First-principles data

When the recoil ejection of HfF5 from the surface of rearranged form of amorphous HfO2 with F, then modified (O replaced by 2 F: 3.3 per nm²) (kick along the outward normal to the group HfF5 as a whole with ligands that it shared with its neighbours, which has 1 Hf-O, 1 Hf-F and 4 F-Hf bonds to the surface and whose Hf lies 2.21 Å below the highest atom, 1.19 nm² cell at 0 K) is calculated with r2SCAN meta-GGA (remark: a learned potential made the glass), the avg. Bader charge (bonded F neighbors, pre-kick) is -0.79 e, the avg. Bader charge (bonded Hf neighbors, pre-kick) is 2.72 e and the avg. Bader charge (bonded O neighbors, pre-kick) is -1.28 e.